First-principles data

Within r²SCAN+rVV10, the reaction Sb(CH3)3(g) → Sb(CH3)2* + CH3* (dissociative adsorption) at two atoms of one trimer (bare As and bare As) on clean GaAs (111)B substrate with the (2×2) surface structure (in-plane supercell area 1.66 nm²) (remark: other bonds change too) is found to have a change in the product's energy relative to the separated reactants on including ZPE of 0.05 eV.